DFT results

amorphous-phase La2Si2O7, one Ne atom, at one cell's bottleneck, in a ring of 4 La and 4 O atoms, centred 1.61 Å from the nearest atom of the undisturbed glass, closest contact Ne to O 2.23 Å
functional: r2SCAN+rVV10
remark: not checked against measurements; a learned potential made the glass; bonds of the glass change
barrier to permeation (highest point of the easiest path through the glass, relative to the free gas): 1.38 eV
barrier to diffusion (highest point of the easiest path through the glass, relative to the lowest site): 1.26 eV
zero-point correction to the barrier to permeation: 0.04 eV

amorphous Y2Si2O7, one N2 molecule, at one cell's bottleneck, in a ring of 4 Y, 2 Si and 6 O atoms, centred 1.15 Å from the nearest atom of the undisturbed glass, closest contact N to O 2.32 Å
functional: PBE0-D3(BJ) on r2SCAN+rVV10 geometries
remark: not checked against measurements; a learned potential made the glass; bonds of the glass change; a lower path may be missing
barrier to permeation (highest point of the easiest path through the glass, relative to the free gas): 3.33 eV
barrier to diffusion (highest point of the easiest path through the glass, relative to the lowest site): 2.79 eV

amorphous-phase ZrO2, one triplet O2 molecule, at one cell's bottleneck, in a ring of 4 Zr and 4 O atoms, centred 1.43 Å from the nearest atom of the undisturbed glass, closest contact O to O 2.07 Å
functional: r2SCAN+rVV10
remark: not checked against measurements; a learned potential made the glass; the search can miss sites where the gas takes an electron or reacts; for the intact gas, which may also react with the glass; the gas is partly an ion, which semilocal DFT favours; some of the gas's spin passes to the glass; a lower path may be missing
barrier to permeation (highest point of the easiest path through the glass, relative to the free gas): 3.66 eV
barrier to diffusion (highest point of the easiest path through the glass, relative to the lowest site): 3.00 eV
zero-point correction to the barrier to permeation: 0.06 eV

amorphous-phase GeO2, one H2O molecule, one amorphous cell, at the diffusion path's bottleneck, nearest atom 2.01 Å from its center in the gas-free matrix, minimum penetrant–matrix distance H–O 1.93 Å
functional: r2SCAN+rVV10
remark: not checked against measurements; a learned potential made the glass; one of the path's saddles is unconfirmed, so the barrier may be too low; a lower path may be missing
barrier to permeation (highest point of the easiest path through the glass, relative to the free gas): -0.20 eV
barrier to diffusion (highest point of the easiest path through the glass, relative to the lowest site): 1.16 eV
zero-point correction to the barrier to permeation: 0.10 eV

amorphous SiCN:H with a hydrogen content of 21 at.% (simulation cell Si46N32C26H28), one Ar atom, at one cell's bottleneck, in a ring of 10 Si, 6 C and 4 N atoms, centred 1.69 Å from the nearest atom of the undisturbed glass, closest contact Ar to H 2.24 Å
functional: PBE0-D3(BJ) on r2SCAN+rVV10 geometries
remark: not checked against measurements; the glass is a bond-switching model
barrier to permeation (highest point of the easiest path through the glass, relative to the free gas): 0.78 eV
barrier to diffusion (highest point of the easiest path through the glass, relative to the lowest site): 0.94 eV

SiOₓ glass (x = 1.5, simulated as Si44O66), one HF molecule, at one cell's bottleneck, in a ring of 7 Si and 7 O atoms, centred 2.33 Å from the nearest atom of the undisturbed glass, closest contact H to O 1.53 Å
functional: rev-vdW-DF2 on r2SCAN+rVV10 geometries
remark: not checked against measurements; the glass is a bond-switching model
barrier to permeation (highest point of the easiest path through the glass, relative to the free gas): 0.21 eV
barrier to diffusion (highest point of the easiest path through the glass, relative to the lowest site): 0.70 eV

amorphous-phase Hf2Si2O5N2, one triplet O2 molecule, bottleneck of one cell, d(center–nearest atom) = 1.77 Å in the unperturbed host, guest–host d_min = 2.32 Å for O···O
functional: PBE0-D3(BJ) on r2SCAN+rVV10 geometries
remark: not checked against measurements; a learned potential made the glass; bonds of the glass change; the search can miss sites where the gas takes an electron or reacts; for the intact gas, which may also react with the glass; what the saddle joins is unconfirmed; the top is approximate, as no saddle converged
barrier to permeation (highest point of the easiest path through the glass, relative to the free gas): 2.97 eV
barrier to diffusion (highest point of the easiest path through the glass, relative to the lowest site): 2.90 eV

borosilicate glass with four B to 15 Si (modelled as Si30B8O72), one NH3 molecule, at one cell's bottleneck, in a ring of 7 Si, 1 B and 8 O atoms, centred 1.77 Å from the nearest atom of the undisturbed glass, closest contact H to O 2.14 Å
functional: r2SCAN on r2SCAN+rVV10 geometries
remark: not checked against measurements; the glass is a bond-switching model; a lower path may be missing
barrier to permeation (highest point of the easiest path through the glass, relative to the free gas): 0.61 eV
barrier to diffusion (highest point of the easiest path through the glass, relative to the lowest site): 1.59 eV